Simulation summary

ScInCrWO₈ (P3m1); PBEsol (remark: doubtful: the cell and its end members may not have kept one structure); ΔH_mix relative to ScInW₂O₈ (P3̄m1) and ScInCr₂O₈ (P3̄m1) 7.004 meV per atom